Calculated properties

Within GGA-PBE, Zn2GaSc3O8 [Cm, no. 8] is found to have an average volume per atom of 12.1 Å³ per atom.
Ga4Te2SeS [P3m1, no. 156] was studied in optB86b-vdW, where its average volume per atom equals 26.7 Å³ per atom.
Within PET-MAD-S 1.6 (machine-learned potential), GaAl2Bi3 [P3m1] is found to have an average volume per atom of 32.3 Å³ per atom.
Within GGA-PBEsol, HfTi3Se8 [Cm, no. 8] is found to have an average volume per atom of 22.6 Å³ per atom.
SbTe4 [P4/mcc, no. 124] was studied in PET-OMAD-S (machine-learned potential), where its average volume per atom equals 30.9 Å³ per atom.
chalcopyrite-type zinc tin antimonide ((001) biaxial strain, ε = +1.2%) was studied in GGA-PBEsol, where its average volume per atom equals 31.4 Å³ per atom.
Within RPBE, Li6ZnO4 [P42/nmc] (+1.5% biaxial strain in the (001) plane) is found to have an average volume per atom of 10.0 Å³ per atom.
Pb3SnSeTe3 [P4/mmm, no. 123] was studied in DFT-LDA, where its average volume per atom equals 30.4 Å³ per atom.